{"formula": "ordered In0.5Ga0.5Te", "case": "two-dimensional crystal, 2L, θ = 0°, Te-over-hollow registry", "xc": "r²SCAN+D4", "remark": "doubtful", "ionization potential [eV]": 5.07}
{"formula": "WS2", "case": "sheet, two layers, turned 180°, S over a hollow", "xc": "HSE06", "ionization potential [eV]": 5.81}
{"formula": "ZrS2", "case": "two-dimensional crystal, bilayer, 180° twist, S on top of S", "xc": "r²SCAN+rVV10", "ionization potential [eV]": 6.71}
{"formula": "PtSSe", "case": "two-dimensional crystal, double layer, interlayer rotation 180°, Se at the Pt top site", "xc": "LDA", "remark": "doubtful", "ionization potential [eV]": 6.17}
{"formula": "MoS2", "case": "two-dimensional crystal, bilayer, 180° twist, S on top of S", "xc": "LDA", "ionization potential [eV]": 5.90}
{"formula": "InTe", "case": "sheet", "xc": "HSE06", "ionization potential [eV]": 5.88}
{"formula": "CdCl2", "case": "two-dimensional crystal", "xc": "HSE06", "ionization potential [eV]": 8.91}
{"formula": "WO2", "case": "sheet, two layers, parallel, O over a hollow", "xc": "PBE0@PBE", "ionization potential [eV]": 6.94}
{"formula": "InSe", "case": "two-dimensional crystal", "xc": "PBE+D3(BJ)", "ionization potential [eV]": 5.99}
{"formula": "SiSSe", "case": "two-dimensional crystal, bilayer, 180° twist, Se on top of Se", "xc": "PBE+D3(BJ)", "remark": "doubtful", "ionization potential [eV]": 5.87}
{"formula": "MoSe2", "case": "two-dimensional crystal, 2L, θ = 0°, Se-over-hollow registry", "xc": "PBE+SOC", "remark": "doubtful", "ionization potential [eV]": 4.97}
{"formula": "MoSeTe", "case": "two-dimensional crystal, 2L, parallel, top-layer Te over bottom-layer Se", "xc": "PBE+D3(BJ)", "remark": "doubtful", "ionization potential [eV]": 5.47}
{"formula": "WSe2", "case": "two-dimensional crystal, double layer, 180° relative rotation, Se facing a hollow of the other layer", "xc": "PW91", "ionization potential [eV]": 5.07}
{"formula": "MoTe2", "case": "two-dimensional crystal, bilayer, parallel stacking, Te over Te", "xc": "HSEsol", "ionization potential [eV]": 5.28}
{"formula": "Bi2Te2Se", "case": "sheet, two layers, turned 180°, Te over Te", "xc": "PBE+D3", "ionization potential [eV]": 5.27}
{"formula": "ordered In0.5Ga0.5Se", "case": "two-dimensional crystal, double layer, 180° relative rotation, Se facing a hollow of the other layer", "xc": "r²SCAN+rVV10", "remark": "doubtful", "ionization potential [eV]": 6.02}